Within HISS, Sb on Ga's site in zinc-blende GaSb in F-43m (net spin 1 μB at charge +1 and 0 μB at charge 0) (remark: such values missed their lab check) is found to have a FWHM at 0 K of the luminescence from electron capture by a centre of charge +1 of 0.07 eV and a PL band width W(0 K) for hole capture by the 0 state of 0.07 eV.

Ca on Ga's site next to a vacancy of N in wurtzite GaN in P63mc (in its lowest form at each charge) was studied in HSE (remark: not checked against measurements), where its hydrostatic strain-induced shift in formation energy for charge state q = 0 at ΔV/V = -1.5% equals 122 meV, its hydrostatic strain-induced shift in formation energy for charge state q = 0 at ΔV/V = +1.5% equals -133 meV, its E_form(ε_biax = -2%) − E_form(ε_biax = 0), (001) plane, q = 0 equals 290 meV, its E_form(ε_biax = +2%) − E_form(ε_biax = 0), (001) plane, q = 0 equals -378 meV, its change in defect formation energy at -1% strain under uniaxial stress along [100] for charge state 0, most favorable orientation equals 18 meV and its change in defect formation energy at +1% strain under uniaxial stress along [100] for charge state 0, most favorable orientation equals -76 meV.

The platinum interstitial (Ptᵢ) in C40 MoSi₂ was studied in DD-RSH-CAM, where its shortest Pt–Si bond length, q = 0 equals 2.17 angstrom.

a free-standing (101) film of 8 cation layers cut from polar orthorhombic (Pca21) HfO2 (polar axis c, with 1 × (OH⁻ added on the positive face and H⁺ added on the negative face) per 36 Å² cell) was studied in PBEsol on r2SCAN+rVV10 geometries (remark: not checked against measurements; the bare film is only metastable), where its total-energy change per pair of compensating surface charges, relative to the bare film, with H₂O consumed (negative if favored) equals -3.276 eV.